Nb in place of one Ti atom 4.7 Å below the Si-terminated C54-TiSi2(111) surface, axes a < b < c | r2SCAN+rVV10 on rescaled rev-vdW-DF2 geometries (remark: the same calculation in rev-vdW-DF2 missed its lab check on pure metals; the clean surface is partly reconstructed; run without spin, though it may be magnetic) | substitution energy (Nb taken from solid Nb, Ti returned to solid Ti) 0.03 eV